When a two-dimensional crystal of Mg4I5Br3 (in-plane strain: +4.5%, biaxial) is calculated with HSE06@PBE, the CBM depth below vacuum is 2.74 eV. When hafnium zirconium titanium oxide (HfZr2TiO8) (space group Pm, No. 6) ((100) biaxial strain, ε = -2.25%) is calculated with PBEsol, the lattice constant a is 5.376 Å, the cell length b is 3.331 Å, the c is 7.408 Å, the ρ_calc is 6.896 g/cc, the mean nearest-neighbour (NN) spacing is 2.003 Å and the shortest Ti nearest-neighbour distance is 1.919 Å. We ran LDA on Sc5SbSe4Te5 (space group Cm, No. 8) and found that its mean Sc-site bond distance (CN = 6) is 2.792 Å. When barium silver zirconium telluride (BaAg2ZrTe4) (space group Cmm2, No. 35) (+0.5% [010] uniaxial strain) is calculated with PBE, the lattice constant a is 8.795 Å, the cell length b is 10.66 Å, the c is 6.086 Å, the ρ_calc is 5.557 g/cc, the mean nearest-neighbour (NN) spacing is 2.844 Å and the shortest Ba nearest-neighbour distance is 3.320 Å. We ran PBEsol on lanthanum bismuth iron oxide (LaBiFe2O6) (space group R3, No. 146) ((0001) biaxial strain, ε = +1.6%) and found that its total magnetic moment per atom is 0.60 μB/atom. We ran PBEsol on BaSrZrTiO6 (space group Pmmm, No. 47) and found that its ΔH_f is -3.30 eV atom⁻¹. When a sheet of SnGe3S2Se2 is calculated with PBEsol (remark: doubtful), the CBM depth below vacuum is 3.57 eV. When TiO2 (space group P3221) (+2.4% biaxial strain in the (11-20) plane) is calculated with r2SCAN (remark: doubtful), the CBM effective mass is 1.20 m_e. Measurements on unstrained TiO2 (anatase, I41/amd) find an electron mass of 1 m_e (smallest effective mass, slightly oxygen-deficient).